1. BaZrZn₄ (space group P6/mmm, No. 191): r²SCAN shear modulus of elasticity 29.4 GPa, E 75.9 GPa, ν 0.29, ρ 6.11 g cm⁻³, B 59.4 GPa, Ranganathan–Ostoja-Starzewski anisotropy index 2.1